formula	symmetry	system	theory	remark	bulk modulus [GPa]
LiNbSO6	R3	-	PET-OMat-S (machine-learned potential)	-	148
Bi₂YNaO₆	R3, No. 146	-	SevenNet-0 (machine-learned potential)	-	81
Sn₂Cd₂HgTe₅	Imm2, No. 44	-	GGA-PBEsol	-	52
Cu3TaS3Te	R3m	-	DFT-LDA	-	50
Mg5S2Se3	Imm2	-	PET-MAD-S 1.6 (machine-learned potential)	-	51
CuGa4AlTe8	P-42m	-	DFT-LDA	-	40
CdCu₂SiSe₂Te₂	Fmm2, No. 42	-	PET-OMAD-S (machine-learned potential)	-	59
Au₆Fr₂Se₃S	Cm, No. 8	-	r²SCAN	-	12
Cd₆S₅Te	P3m1, No. 156	-	PET-OMat-S (machine-learned potential)	-	49
Ni2PdPt3Sb6	R-3	-	GGA-PBEsol	-	132
RhGdH₆	R-3m, No. 166	-	r²SCAN	-	80
PbCu₂GeCl₆	R-3, No. 148	-	MACE-MPA-0 (machine-learned potential)	-	31
BiHf₃	Pm-3n, No. 223	-	PET-OMAD-S (machine-learned potential)	-	108
Li6AsP	P-3m1	2 + 2 superlattice	PET-OMat-S (machine-learned potential)	-	37
MoTi₃C₂As₂	P3m1, No. 156	-	GGA-PBEsol	-	202
WPtSn₂S₃Se₅	Pm, No. 6	-	r2SCAN+rVV10	doubtful: it relaxed to a cell whose proportions differ from the given one's by over 8%	33